First-principles data

LaPdSi (I4₁md) was studied in r2SCAN, where its cell volume per atom equals 22.4 A^3/atom.